{"formula": "arsenic telluride", "sg": "#2", "case": "As-site P (P_As), 1 out of 14", "xc": "HSE06+D3(BJ)", "computed largest E_g near the Fermi energy [eV]": 0.628, "computed energy gap between occupied and unoccupied states [eV]": 0.628, "measured": "undoped As2Te3 (amorphous): optical gap 0.83 eV (300 K, liquid quenched)"}
{"formula": "GaAlBAs3", "sg": "Pm", "case": "S substituting for As (site 6 of 6), 1 in 24", "xc": "PET-OMat-S (machine-learned potential)", "substitution energy [eV]": 0.20}
{"formula": "Cs2LiAlCl6", "sg": "#225", "case": "Al-site Cd (Cd_Al), 1 out of 4", "xc": "mBEEF", "remark": "doubtful: it includes the strain energy of another functional's geometry", "substitution energy [eV]": 3.35}
{"formula": "ordered ZrSe1.5Te0.5", "sg": "#9", "case": "nanosheet, 2L", "xc": "HISS+SOC", "computed band gap E_g [eV]": 0.70}
{"formula": "(101)-oriented Au5Sn4 surface", "sg": "#87", "case": "d_slab = 11.3 Å", "xc": "DFT-HSE06", "work function φ [eV]": 4.45}
{"formula": "CrCo3Te4Br4", "sg": "#1", "xc": "rVV10", "net magnetic moment μ [μ_B/atom]": 0.25}
{"formula": "Pb2Cd2SnSe5", "sg": "R-3m", "case": "(010) surface, 8.4 Å film", "xc": "DFT-HSE06", "computed band gap E_g [eV]": 1.58}
{"formula": "Y2Ni2Sn", "case": "(010) film, about 11 Å thick, with Au for the outermost Ni", "xc": "HISS", "work function φ [eV]": 4.12}
{"formula": "ZrNb5C5", "sg": "P-1", "xc": "DFT-r2SCAN", "mean density of states in a window of roughly ±0.4 eV centred on E_F [states/eV per atom]": 0.358}
{"formula": "Sc4P3S", "sg": "Cmmm", "xc": "DFT-PBEsol", "incompressibility [GPa]": 106}
{"formula": "Ba3Pt4Sn4", "sg": "#121", "case": "Ba-site Ca (Ca_Ba), 1 out of 9", "xc": "DFT-PBEsol", "substitution energy [eV]": 0.16}
{"formula": "InGa5AlP7", "sg": "#44", "case": "Ga-site Cd (Cd_Ga) (site 3 of 5), 1 out of 10", "xc": "DFT-r2SCAN", "lattice parameter a [angstrom]": 3.902, "unit-cell parameter b [angstrom]": 3.907, "c-axis length [angstrom]": 39.21, "mean dopant-site bond length (CN = 4) [angstrom]": 2.518, "ΔV_atom/V_atom [%]": 1.501}